Computed values

According to LAK on r²SCAN geometries, an In atom (bonded to 5 O; 2.63 Å from the defect) at interstitial H (charge -1; as H on metal; nearest metals Ga at 1.6 Å, Ga at 2.0 Å, In at 2.6 Å, Zn at 3.5 Å and Zn at 3.5 Å) in melt-quenched amorphous InGaZnO4 (quench rate 270 K/ps) (remark: such values missed their lab check, which had only other elements; a learned potential made the glass; usually not the lowest form at this charge) has a quadrupole coupling C_Q of ¹¹⁵In of 214 MHz.